## tetragonal SrPtAl3 (I4mm)
isotropic Eliashberg theory in r2SCAN results
isotropic Eliashberg Tc (r2SCAN): 0.1 K